hexagonal GeO$_2$, H interstitial (H$_{\mathrm{i}}$) by HSE06 → distance between H and its nearest neighbor O in the +1 charge state 1.00 Å, distance between H and its nearest neighbor Ge in the -1 charge state 1.53 Å